First-principles data

1. tetragonal Pb2ZrRuO6 in P4mm, No. 99: MACE-MPA-0 (machine-learned potential) E_form -1.82 eV/atom
2. tetragonal CsLuSn2O6 in I-42m, No. 121: DFT (PBEsol) E_form -2.00 eV/atom
3. VS2 in Pbcn: AM05 (remark: doubtful: it includes the strain energy of another functional's geometry) E_form -0.88 eV/atom
4. NaCu4S3 in P4/mmm: PET-OMat-S (machine-learned potential) E_form -0.36 eV/atom